aluminum hafnium oxide Al2HfO5 [P2_1/c] | r²SCAN | magnetization M 0.00 μ_B/atom
Ag2B4O7 [Fdd2] | HSE06 | magnetization M 0.00 μ_B/atom
Cd4Te3Se [Pmm2] | r2SCAN+rVV10 | magnetization M 0.00 μ_B/atom
NaYCd2Te2Se2 [R-3m] | r2SCAN+rVV10 | magnetization M 0.00 μ_B/atom
dysprosium cadmium titanium oxide Dy6CdTiO12 [Cm] | r²SCAN (remark: 4f moments left out) | magnetization M 0.00 μ_B/atom
Y3GeSe2 [Immm] | r²SCAN | magnetization M 0.00 μ_B/atom
niobium iridium silicide Nb6IrSi [Pmna] | r²SCAN | magnetization M 0.00 μ_B/atom
molybdenum silicide Mo3Si2 [P4/mbm] | r²SCAN | magnetization M 0.00 μ_B/atom
rhodium gallium antimonide Rh5Ga5Sb [P3m1] | r2SCAN+rVV10 | magnetization M 0.00 μ_B/atom
HfWRe2N6 [C2221] | r²SCAN | magnetization M 0.00 μ_B/atom
barium copper rhenium nitride Ba2CuReN4 [P2_1/m] | r²SCAN | magnetization M 0.00 μ_B/atom
strontium selenide SrSe3 [P4/n] | r2SCAN+rVV10 | magnetization M 0.00 μ_B/atom
Pd2SeI2 [P4_12_12] | r²SCAN | magnetization M 0.00 μ_B/atom
intermetallic GdReCo [Imma] | r²SCAN | magnetization M 1.84 μ_B/atom
MgZnGe2As4 [P2221] | r2SCAN+rVV10 | magnetization M 0.00 μ_B/atom
rhodium germanide Rh3Ge2 [Pnma] | r²SCAN | magnetization M 0.00 μ_B/atom